First-principles data

compound, symmetry, system, functional, remark, result
amorphous Al2O3 surface bearing 7.2 OH groups per nm², -, "reaction Mo(CO)6 → Mo(CO)5* + CO at a full inhibitor layer of HCOOH (bound by HCOOH + OH* → CHO2* + H2O; 4.5 per nm²), supercell area 1.11 nm², p_gas = 10 Pa", transition-state theory on ωB97M-V//r²SCAN+rVV10, "not checked against measurements; from a constrained structure, not a true saddle; one patch of a glass that a learned potential made; the slab has a lower form; with estimated vibrations", log10 of the rate constant from the adsorbed state in s⁻¹ at 250 °C -9.0
"H/Si(001)-(2×1), H-covered everywhere but the reaction site", -, "reaction SiHCl3(g) → SiCl3* + H* (dissociative adsorption) at neighbouring atoms of two dimers in one row (bare Si and bare Si), 2.36 nm² surface cell", transition-state theory on rev-vdW-DF2//r²SCAN+rVV10, r2SCAN+rVV10 missed its lab check on barriers, "log10(rate/s⁻¹) per free site from the gas at 1 Torr, 600 °C 4.1; log10(rate/s⁻¹) per free site from the gas at 1 Torr, 800 °C 3.8; log10(rate/s⁻¹) per free site from the gas at 1 Torr, 1000 °C 3.6"
zirconium monophosphide, No. 225, "(001)-oriented single crystal, current in the (001) plane at 90° to [110], completely diffuse boundary scattering at the surfaces", r²SCAN + a Boltzmann size-effect model, not checked against measurements; its bulk resistivity comes from a calculation that missed its lab check, "295 K resistivity of a square nanowire, 5 nm × 5 nm cross-section 46.8 micro-ohm cm; 295 K resistivity of a square nanowire, 10 nm × 10 nm cross-section 36.6 micro-ohm cm; 295 K resistivity of a square nanowire, 20 nm × 20 nm cross-section 31.9 micro-ohm cm"
gas-phase dissociative ionization e⁻ + MoPhCl5 → MoPhCl4 + Cl⁺ + 2 e⁻, -, -, ωB97M-V//ωB97X-D3(BJ), not checked against measurements, "Eth (thermochemical, 0 K) 13.93 eV"
polar orthorhombic HfO2 (space group 29) with cation-site Be at 3.12% and compensating O vacancies on 1.56% of the O sublattice, -, "σ = 0, single SQS configuration, Hf31BeO63", r²SCAN+rVV10, -, density (ρ) 10.261 g/cm³; effective IR-active phonon frequency 310 cm-1
"Cu2O(100) with a bridging OH density of 5.6 nm⁻², as a model of the native oxide on Cu", -, "reaction Ru(C6H6)(chd) → Ru(C6H6)* + chd (Ru(C6H6)(chd) = (benzene)(1,3-cyclohexadiene)ruthenium), 1.43 nm² supercell", rev-vdW-DF2//r²SCAN+rVV10, not checked against measurements, reaction energy from the separated reactants to the separated products 1.71 eV
gaseous AlCl2(OtBu), -, name: (tert-butoxo)dichloroaluminium, ωB97X-D3(BJ), -, Al Hirshfeld charge 0.59 e; net charge on each Cl atom from Hirshfeld population analysis -0.20 e; Hirshfeld charge q(OtBu) -0.19 e
H-precovered GaN(000-1), -, "reaction H* + H* → H2(g) (recombinative desorption) at two neighbouring top atoms (N-H and N-H), 3/4 ML H, 1.05 nm² supercell", transition-state theory on r²SCAN+rVV10, this method missed its lab check on barriers; a lower path may exist; a spin crossing wasn't calculated; an unconfirmed saddle, log10 of the rate constant in s⁻¹ at 700 °C -11.6; log10 of the rate constant in s⁻¹ at 900 °C -7.0; log10 of the rate constant in s⁻¹ at 1100 °C -3.8
amorphous SiO2 bearing 4.1 OH groups per square nanometer, -, "surface O atom (bonded to Si, and to C of the adsorbate; accepting an H bond from O; 0.9 Å below the adsorbate-free surface's top heavy atom) beside reacted HCHO (inserted into a surface Si-O bond), areal coverage of 0.69 per square nanometer", r²SCAN+rVV10, "one small patch, and a learned potential made the glass; the surface is metastable, as it has a lower form; other products may be lower", "O–Si bond length 1.64 Å; d(O–C_ads) 1.42 Å; length of the hydrogen bond accepted from oxygen, measured between H and the acceptor 1.89 Å"
bilayer of α-In2Se3-type Ga2Se3 (fourfold side down) with its upper layer shifted 1/6 of the cell's long diagonal from AbBcA AbBcA stacking, -, "sites lettered from the bottom, anions in capitals, AbBcA BcCaB is at 1/3", r²SCAN+rVV10, not checked against measurements, energy relative to AbBcA BcCaB stacking 42.12 meV per unit cell; vdW gap d_vdW (atomic plane to atomic plane) 3.499 Å; electrostatic potential jump from the vacuum below to the vacuum above -2423.2 mV
hydroxylated m-HfO2(-111) slab with 2.3 singly coordinated and 2.3 bridge-bonded OH groups per nm² of surface, -, "C atom (in C3H9HfO3; bonded to 3 H and O; one of 3 alike) of the adsorbed product of the step O-H* + Hf(OMe)4 → O-Hf(OMe)3* + MeOH, areal coverage of 0.76 per square nanometer", r²SCAN ΔSCF on r²SCAN+rVV10 geometries, not checked against measurements; the product may have lower forms, C 1s core-level shift vs. C bonded to 3 H and O in gaseous hafnium tetramethoxide 0.00 eV; initial-state part of the C 1s shift (relative to C bonded to 3 H and O in gaseous Hf(OMe)4) 0.82 eV; final-state (screening) part of the C 1s shift (relative to C bonded to 3 H and O in gaseous Hf(OMe)4) -0.82 eV
zirconium(IV) oxide, No. 137, "substitutional Cl impurity at the O site, Δμi = 0 for all elements, relative to the elemental phases", HSE, not checked against measurements, formation energy (EF = Eg/2) 3.68 eV; defect charge state q (EF at midgap) 1 e; formation energy in the +1 charge state with the Fermi level at the valence band maximum 0.81 eV; formation energy in the -1 charge state with the Fermi level at the valence band maximum 11.19 eV
V_O + 2 H near the a-Al2O3/a-InGa3Zn2O8 interface, -, "in the amorphous InGa3Zn2O8, 0.3 Å away from interface 1", r²SCAN, one site in one model; includes a wider rearrangement of the stack; a lower structure may be missing; the passivant doesn't stay bonded at the defect; a nearby site is lower; a lower state of another sort isn't counted; an unsure charge correction; its depth differs with its charge; not checked against measurements, "interstitial-H binding energy (positive if bound) relative to 2 separate H_i 5.5 Å into amorphous InGa3Zn2O8, Fermi energy at the a-InGa3Zn2O8 VBM -1.91 eV; Eb (positive = bound) vs. 2 isolated interstitial H atoms 5.5 Å into a-InGa3Zn2O8, EF at midgap of a-InGa3Zn2O8 -1.91 eV"
amorphous InGaZnO4, -, "In atom (neighbours O at 2.09, 2.17, 2.19, 2.20 and 2.20 Å; nearest metal Zn at 2.89 Å; 2.5 Å from the defect) at an O vacancy (charge +2; the missing O was bonded to 2 In and 1 Ga; nearest metals Ga at 2.4 Å, In at 2.5 Å, In at 2.5 Å, Ga at 3.0 Å and Zn at 3.1 Å)", HSE06 on r²SCAN geometries, "such values missed their lab check, which had only other elements; a learned potential made the glass", nuclear quadrupole interaction constant C_Q(¹¹⁵In) 289 MHz; ηQ 0.49
H on O's site in a stack of monoclinic HfO2(010) between TiN(001) electrodes with 3.7 more O per nm², -, "2.0 Å from the electrode's outer plane at interface 1, at a site bonded to 2 Hf + 1 Ti, 9.4×10¹³ per cm²", GGA-PBEsol, one site in one model; not checked against measurements, "defect formation energy at the electrode Fermi level, referenced to H2 and O2 molecules 4.20 eV"
YScO3 perovskite, -, "space group Pnma, unstressed, pseudo-cubic axes ordered a ≤ b ≤ c, fixed-strain monodomain response at 0 K", LDA, -, smallest principal value of the zero-frequency dielectric tensor 21.0; intermediate principal static relative permittivity 24.2; maximum principal static relative permittivity 30.8
reaction H2O2 + GeF(OH)2(SiH3) → H2O + GeF(OH)2(OSiH3) in aqueous solution, -, "un-ionized molecules at 1 M in pure water, without explicit solvation", PBE0-D3(BJ)/SMD//B3LYP-D4, checked against only a few measurements, free energy of reaction ΔGr (T = 25 °C) -412.2 kJ mol⁻¹
otherwise bare In2O3(111) slab in the bixbyite structure carrying 3.4 adsorbed HBr per nm², -, 1.78 nm² surface cell, rev-vdW-DF2//r²SCAN+rVV10, -, "shift of the vacuum level from the unmodified surface, relative to the potential deep in the slab 0.74 eV"
w-Al0.67Sc0.33N:Ga with Ga at 16.7% of cation sites, -, "(0001) layer biaxially strained by -1%, one Al24Sc16Ga8N48 quasirandom cell, no configurational averaging", r²SCAN, the same calculation in r2SCAN+rVV10 missed its lab check, ε∞ perpendicular to c 5.12; electronic dielectric constant along [0001] 5.34
non-crystalline In–Ga–Zn oxide with [In]:[Ga]:[Zn] = 5:1:3, -, "In atom (bonded to 6 O at 2.10 to 2.30 Å), defect-free, melt-quenched sample 3", LAK on r²SCAN geometries, "such values missed their lab check, which had only other elements; a learned potential made the glass", nuclear quadrupole interaction constant C_Q(¹¹⁵In) 205 MHz
"fluorinated rutile SnO2(110), with 9.3 F per nm²", -, "reaction Sn* + 4 F* + 4 HCl(g) → Sn vacancy + SnCl4(g) + 4 HF(g) at a top Sn atom (originally bonded to 5 O and 1 F), 1.29 nm² cell", r²SCAN+rVV10, this method missed its lab check on which materials etch; sensitive to the slab's thickness; the last uptake includes an O atom's return to its site, ΔE_rxn per atom removed (overall reaction) 4.50 eV
clean anatase TiO2(101) surface, -, "ordered monolayer of the carboxylic acid C11H5F17O2 (R-COOH → RCOO* + H*, R = 1H,1H,2H,2H-perfluorodecyl, H* on a surface anion), areal density 2.07 nm⁻², 2-molecule supercell", r²SCAN+rVV10 on rev-vdW-DF2 geometries, not checked against measurements, monolayer formation energy per molecule from the uncoated substrate and the vapor (negative values favorable) -2.33 eV
"bare NiSi(010), in the setting Pnma, whose b is the shortest axis", -, "tricarbonyl(trimethylenemethane)ruthenium adsorbed on a full inhibitor layer of aniline (bound by aniline → C6H6N* + H*; 2.7 per nm²), less one molecule per cell,, 1.13 nm² cell", r²SCAN+rVV10, the slab has a lower form, "shortest H–Ni distance between the molecule and the surface (H in the molecule, Ni in the surface) 2.71 Å; vertical position of the precursor's Ru atom relative to the topmost non-hydrogen atom of the unperturbed layer, positive above 0.3 Å; Bader charge of the adsorbate -0.07 e"
the reaction CH3CH(CH2)NC(CH3)NCH(CH3)CH3* → CH3CH(CH3)NC(CH3)NC(CH2)CH3* + H* on Al-terminated θ-CuAl2(001), -, -, rev-vdW-DF2, not checked against measurements, reaction energy with each species adsorbed separately 0.32 eV